Computed values

Q: What does PBEsol+D3(BJ) give for Ag1 Cu4 Sr1 (R3m, no. 160)?
A: The density of states within about 0.4 eV of the Fermi level is 0.433 states/eV per atom.

Task: estimate the GGA-PBEsol result for As3 In4 N1 (Amm2, no. 38) ((001)-plane biaxial strain: -2.25%).
Answer: lowest optical phonon at the zone centre (negative if imaginary) 33.45 cm⁻¹

Task: estimate the r²SCAN result for L12-ordered Ni3Co ((001)-plane biaxial strain: +1.6%).
Answer: longest distance from Co to its first shell of neighbours 2.506 Å

Task: estimate the HSE12s result for Gd1 K1 O2 (R-3m, no. 166).
Answer: largest spin moment on one atom 6.963 μB

Task: estimate the SCAN+rVV10 result for Nb2PtPd3 (Pmm2).
Answer: density of states within about 0.2 eV of the Fermi level 0.582 states/eV per atom

Q: What does PET-OMat-S (machine-learned potential) give for Ge2 Hf1 O8 Ti1 (I-4, no. 82) (pressurized to 8 GPa)?
A: The volume is 9.8 Å³ per atom.

Task: estimate the r²SCAN result for MoPd (Pmma).
Answer: volume 15.0 Å³ per atom

Q: What does GGA-PBEsol give for C2 Cu1 Na1 (P4/mmm, no. 123) ((110)-plane biaxial strain: -2%)?
A: The energy relative to the unstrained cell is 11.62 meV/atom and the mean in-plane stress, positive in tension is -5.770 GPa.

Q: What does r²SCAN give for Ba4 Bi5 Zn1 (C2/m, no. 12)?
A: The formation energy is -0.85 eV per atom.

Q: What does r²SCAN give for Cd1 Ga2 Se2 Te2 (C2, no. 5)?
A: The lowest optical phonon at the zone centre (negative if imaginary) is 53.23 cm⁻¹, the mean electronic relative permittivity is 7.587 and the long-wavelength refractive index (mean over directions) is 2.754.

Task: estimate the rigid-ion Morse (force field) result for rhombohedral C3S (R3m, no. 160) ((10-10)-plane biaxial strain: -2.4%).
Answer: lowest optical phonon at the zone centre (negative if imaginary) -35.92 cm⁻¹

Q: What does MACE-MPA-0 (machine-learned potential) give for C1 In1 Ni1 Rh2 (P4/mmm, no. 123)?
A: The shear modulus (Hill average) is 74.02 GPa, the Young's modulus (Hill average) is 198.0 GPa, the elastic constant C11 is 327.7 GPa, the elastic constant C12 is 158.9 GPa, the elastic constant C13 is 139.8 GPa and the elastic constant C33 is 297.0 GPa.